DFT results

Crystal  Space group  Functional  Remark  Result  experiment
CrNdOSeS  C2/m  r²SCAN  4f moments left out; the magnetic order is undecided  largest atomic moment 2.81 μB; magnetisation 0.40 T; lead of parallel spins over the best other order 0.0 meV per magnetic atom  -
Ni₂MgO₄  P2/m  r2SCAN+U  -  largest atomic moment 1.70 μB; magnetisation 0.00 T; lead of parallel spins over the best other order -5 meV per magnetic atom  -
Al₃RuMn  I4mm  r²SCAN  -  largest atomic moment 3.07 μB; magnetisation 0.00 T; size of the spin polarisation at Fermi level 0.00 %; lead of parallel spins over the best other order -13.4 meV per magnetic atom  -
full-Heusler AlMnCo₂  -  r²SCAN  -  largest atomic moment 2.86 μB; magnetisation 1.06 T; size of the spin polarisation at Fermi level 37 %; lead of parallel spins over the best other order 40 meV per magnetic atom  saturation magnetisation = 0.988 T (bulk)
Ti₃MnMg₂O₈  R-3m  r²SCAN  the magnetic order is undecided  largest atomic moment 3.90 μB; magnetisation 0.23 T; size of the spin polarisation at Fermi level 100 %; lead of parallel spins over the best other order -20 meV per magnetic atom  -
RuGaO₄  Cmmm  r²SCAN  -  largest atomic moment 1.51 μB; magnetisation 0.00 T; lead of parallel spins over the best other order -31 meV per magnetic atom  -
NiMg₄O₅  P6₃/mmc  r2SCAN+U  the magnetic order is undecided  largest atomic moment 1.69 μB; magnetisation 0.25 T; lead of parallel spins over the best other order 0.0 meV per magnetic atom  -
V₂TiCrCa₄O₁₂  P-1  r2SCAN+U  -  largest atomic moment 2.31 μB; magnetisation 0.00 T; lead of parallel spins over the best other order -11 meV per magnetic atom  -